Formula  Symmetry  Case  Functional  Remark  Volume [Å³/atom]
NbₓTa₁₋ₓFeP (x = 0.25)  Pnma  chemically disordered alloy  DFT (r2SCAN)  -  12.5
TaNS  R3̄m  -  r²SCAN+rVV10  -  15.5
Ga0.65In0.35TaO4  P2/c  random alloy  DFT (r2SCAN)  -  11.1
AuGaI3Br  P1  -  r²SCAN+rVV10  -  37.2
PbSnTe₂  R3̄m  -  r²SCAN+rVV10  -  33.0
Ag₂NiRhO₄  P2/m  -  DFT (r2SCAN)  -  12.1
YFeGe₂  P2₁/m  -  DFT (r2SCAN)  -  18.3
GaₓFe₁₋ₓP (x = 0.625)  F4̄3m  chemically disordered alloy  DFT (r2SCAN)  -  19.8
NiPdAs  P6̄2m  -  DFT (r2SCAN)  -  13.8
HfS0.481Se1.519  P-3m1  random alloy  r²SCAN+rVV10  -  24.6
Zr0.25Hf0.75CuSi2  P4/nmm  random alloy  DFT (r2SCAN)  -  15.2
PdSi₁₋ₓSnₓ (x = 0.25)  Pnma  chemically disordered alloy  DFT (r2SCAN)  -  16.0
Ti₈C₂N₃  C2/m  -  DFT (r2SCAN)  -  11.8
GeₓV₁₋ₓS (x = 0.75)  Pnma  chemically disordered alloy  r²SCAN+rVV10  The cell didn't keep the structure that is given, since its atoms moved up to 1.7 Å from their sites and it was strained by 5%, so its values are those of a distorted form  20.1
ScS₁₋ₓAsₓ (x = 0.267)  Fm3̄m  chemically disordered alloy  DFT (r2SCAN)  -  18.4
Tl₂PbNb₂O₇  C2/m  -  r²SCAN+rVV10  -  15.0